| crystal | space group | functional | calculated band gap [eV] |
|---|---|---|---|
| RaBe2As2 | I4/mmm | DD-r2SCANH | 1.0 |